Calculated properties

Formula, Case, Functional, Remark, Result
elementary step CH3C(C)CHC(CH)CH3* + * → CH3C(C)CHC(C)CH3* + H* on Ru(0001), -, harmonic transition-state theory on rev-vdW-DF2, this method missed its lab check on barriers, log10 of the forward rate constant in s⁻¹ at 200 °C 12.3; log10 of the forward rate constant in s⁻¹ at 300 °C 12.5; log10 of the forward rate constant in s⁻¹ at 400 °C 12.6; base-10 logarithm of the per-site reverse rate constant in s⁻¹ at 300 °C and unit coverages 8.1
elementary step NH* → H* + N* on NH/Mo(110) (12.5 NH nm⁻² preadsorbed), 1.12 nm² surface supercell, harmonic transition-state theory on rev-vdW-DF2, "this method missed its lab check on clean surfaces' barriers; the layer rearranges into a higher form than its reference, and a lower one may exist", log10 of the forward rate constant in s⁻¹ at 200 °C 0.4; log10 of the forward rate constant in s⁻¹ at 300 °C 2.6; log10 of the forward rate constant in s⁻¹ at 400 °C 4.3
elementary step CH3CH2CH3* + * → CH3CH2CH2* + H* on Ir(211), -, harmonic transition-state theory on r2SCAN+rVV10//rev-vdW-DF2, the same calculation in rev-vdW-DF2 missed its lab check on barriers, log10 of the forward rate constant in s⁻¹ at 200 °C 10.6; log10 of the forward rate constant in s⁻¹ at 300 °C 10.9; log10 of the forward rate constant in s⁻¹ at 400 °C 11.1; base-10 logarithm of the per-site reverse rate constant in s⁻¹ at 300 °C and unit coverages 2.8; log10 of the reaction probability per gas-surface collision at 300 °C 0.0
the reaction CH2CHCH2* + O* → CH2CHCH* + OH* on Rh(111), -, harmonic transition-state theory on optB88-vdW//rev-vdW-DF2, the same calculation in rev-vdW-DF2 missed its lab check on barriers, base-10 logarithm of the per-site forward rate constant in s⁻¹ at 200 °C and unit coverages -2.6; base-10 logarithm of the per-site forward rate constant in s⁻¹ at 300 °C and unit coverages 0.1; base-10 logarithm of the per-site forward rate constant in s⁻¹ at 400 °C and unit coverages 2.0; base-10 logarithm of the per-site reverse rate constant in s⁻¹ at 300 °C and unit coverages 3.6
the reaction Al(MeCp)* → Al* + (MeCp)* on Al/Sc-terminated Al3Sc(111), -, harmonic transition-state theory on rev-vdW-DF2, this method missed its lab check on barriers; DFT didn't follow the whole path, log10 of the forward rate constant in s⁻¹ at 200 °C 8.1; log10 of the forward rate constant in s⁻¹ at 300 °C 8.7; log10 of the forward rate constant in s⁻¹ at 400 °C 9.2; base-10 logarithm of the per-site reverse rate constant in s⁻¹ at 300 °C and unit coverages 5.4; log10 of the reaction probability per gas-surface collision at 300 °C 0.0
β-Mo2N(001) surface reaction MoO(NH)Cl3(ad) + H(ad) → MoO(NH)Cl2(ad) + HCl(ad) (Mo/N termination), -, harmonic transition-state theory on RPBE//rev-vdW-DF2, "a much lower path may exist; only an estimate, as no saddle converged", base-10 logarithm of the per-site forward rate constant in s⁻¹ at 200 °C and unit coverages -4.6; base-10 logarithm of the per-site forward rate constant in s⁻¹ at 300 °C and unit coverages -1.4; base-10 logarithm of the per-site forward rate constant in s⁻¹ at 400 °C and unit coverages 0.9
the reaction WOCl4* + AlH2* → WOCl3* + AlH2Cl* on W(110), -, harmonic transition-state theory on r2SCAN+rVV10//rev-vdW-DF2, "the same calculation in rev-vdW-DF2 missed its lab check on barriers; close to its periodic image, so may depend on the cell's size; the barrier may be far too high, as the path may not begin at the reactant's lowest pose; only an estimate, as no saddle converged", base-10 logarithm of the per-site forward rate constant in s⁻¹ at 200 °C and unit coverages 5.4; base-10 logarithm of the per-site forward rate constant in s⁻¹ at 300 °C and unit coverages 6.8; base-10 logarithm of the per-site forward rate constant in s⁻¹ at 400 °C and unit coverages 7.8; base-10 logarithm of the per-site reverse rate constant in s⁻¹ at 300 °C and unit coverages -4.8
dissociation of adsorbed CH2N into CH2* and N* on Al-terminated Al3Ta(110), -, harmonic transition-state theory on rev-vdW-DF2, this method missed its lab check on barriers, log10 of the forward rate constant in s⁻¹ at 200 °C 1.0; log10 of the forward rate constant in s⁻¹ at 300 °C 3.2; log10 of the forward rate constant in s⁻¹ at 400 °C 4.7; base-10 logarithm of the per-site reverse rate constant in s⁻¹ at 300 °C and unit coverages 1.5
CH3I(a) → CH3(a) + I(a) step on the C49-TiSi2(021) slab terminated by Si (bulk cell with a < c < b), -, harmonic transition-state theory on RPBE//rev-vdW-DF2, -, log10 of the forward rate constant in s⁻¹ at 200 °C 6.6; log10 of the forward rate constant in s⁻¹ at 300 °C 7.7; log10 of the forward rate constant in s⁻¹ at 400 °C 8.5; base-10 logarithm of the per-site reverse rate constant in s⁻¹ at 300 °C and unit coverages -7.1; log10 of the reaction probability per gas-surface collision at 300 °C -8.8
reaction chain-C6* → 2 CCC* on Al/Ni-terminated NiAl(110), chain-C6: a chain of bare carbon atoms, harmonic transition-state theory on optB88-vdW//rev-vdW-DF2, the same calculation in rev-vdW-DF2 missed its lab check on barriers, log10 of the forward rate constant in s⁻¹ at 200 °C -2.9; log10 of the forward rate constant in s⁻¹ at 300 °C -0.4; log10 of the forward rate constant in s⁻¹ at 400 °C 1.4; base-10 logarithm of the per-site reverse rate constant in s⁻¹ at 300 °C and unit coverages 5.9
Ta(CH3O)_ads → Ta_ads + CH3O_ads step on the Si-terminated TaSi2(10-12) surface, -, harmonic transition-state theory on optB88-vdW//rev-vdW-DF2, "the same calculation in rev-vdW-DF2 missed its lab check on barriers; the saddle has no imaginary mode on a rigid slab; the barrier may be too low, as DFT didn't follow the whole path", log10 of the forward rate constant in s⁻¹ at 200 °C -6.9; log10 of the forward rate constant in s⁻¹ at 300 °C -3.7; log10 of the forward rate constant in s⁻¹ at 400 °C -1.4; base-10 logarithm of the per-site reverse rate constant in s⁻¹ at 300 °C and unit coverages 6.7